1. PtSnS2Te2 in P2/m, #10, under biaxial strain of +2.4% in the (001) plane: rev-vdW-DF2 calculated band gap 0.00 eV
2. NiCoP in P4/nmm, #129, under biaxial strain of +3% in the (100) plane: HSE06 calculated band gap 0.00 eV
3. CsCl-type AlRh, under biaxial strain of +1% in the (110) plane: LDA calculated band gap 0.00 eV
4. ReMoTe4 in P-6m2, #187: LDA (VWN) calculated band gap 0.00 eV